First-principles data

Q: What does TPSS give for Pd4Ni2SnGe2 (space group Pm, No. 6) (remark: doubtful: it includes the strain energy of another functional's geometry)?
A: The energy of mixing from Pd4Ni2Ge3 and Pd4Ni2Sn3 in the Amm2 structure is -9.117 meV/atom.

Task: estimate the optB88-vdW result for Pd4Ni2Sn2Ge (space group Pm, No. 6) (remark: doubtful: the cell and its end members may not have kept one structure).
Answer: energy of mixing from Pd4Ni2Ge3 and Pd4Ni2Sn3 in the Amm2 structure 14.72 meV/atom